With GGA-PBE, we obtain for Fe<sub>2</sub>NiGa [F-43m] a calculated band-gap energy of 0.00 eV.
With GGA-PBE, we obtain for Li<sub>3</sub>As (trilithium arsenide) [P6/mmm] an enthalpy of formation of -0.61 eV/atom. Measurements on Li3As (P63/mmc) find a formation enthalpy of -340 kJ/mol.
Calculations on Na<sub>3</sub>Li<sub>5</sub>Fe<sub>4</sub>O<sub>12</sub> [C2/m] with r2SCAN+U yield an enthalpy of formation of -1.78 eV/atom.
With r2SCAN meta-GGA, we obtain for WMo<sub>2</sub>Si<sub>6</sub> [I4/mmm] a net magnetization of 0.00 μB/atom.
Calculations on NiSi [P63/mmc] with GGA-PBE yield a net magnetization of 0.00 μB/atom.
Calculations on AlOCl [Pca21] with r2SCAN meta-GGA yield a calculated band-gap energy of 4.82 eV.
With r2SCAN meta-GGA, we obtain for Y<sub>2</sub>NiMn<sub>5</sub>O<sub>12</sub> [Immm] a density of 5.68 g/cc, an atomization energy per atom of 5.56 eV/atom and a N(E<sub>F</sub>) of 0.13 per eV per atom.
Calculations on Ca<sub>3</sub>AsN [Pnma] with diffusion Monte Carlo on cohesion (with LDA's fixed nodes, against r2SCAN+rVV10) yield a cohesive energy correction ΔE<sub>coh</sub> from diffusion quantum Monte Carlo of -0.40 eV/atom.
With r2SCAN meta-GGA, we obtain for GdInCl<sub>6</sub> [R-3] a largest atomic magnetic moment of 6.95 Bohr magnetons, a net magnetization of 0.38 T and an E(lowest non-FM order) − E(FM) of 0.0 meV per magnetic atom.
With GGA-PBE, we obtain for NbNiB [Cmcm] a density of 7.98 g/cc, a decomposition energy ΔE<sub>d</sub> (compound minus competing phases) of -3 meV/atom, an atomization energy per atom of 6.59 eV/atom and a N(E<sub>F</sub>) of 0.46 per eV per atom.
With r2SCAN meta-GGA, we obtain for ZrVS<sub>2</sub> [P6<sub>3</sub>/mmc] a volume of 16.8 Å^3/atom.
With r2SCAN+rVV10, we obtain for ZrI<sub>3</sub> (zirconium(III) iodide) [Pmmn] a calculated smallest direct gap of 0.43 eV.
Calculations on Tb<sub>2</sub>Mg [I4/mmm] with GGA-PBE yield an enthalpy of formation of -0.05 eV/atom.
With r2SCAN meta-GGA, we obtain for Cs<sub>2</sub>BaSn<sub>6</sub> [P-3m1] a density of 5.14 g/cc, an atomization energy per atom of 2.95 eV/atom and a N(E<sub>F</sub>) of 0.52 per eV per atom.
Calculations on LiGa2BrCl6 [Cc] with r2SCAN+rVV10 yield an enthalpy of formation of -1.48 eV/atom.
Calculations on InGePN<sub>4</sub> [I-4] with HSE06 hybrid DFT yield a calculated smallest direct gap of 4.46 eV.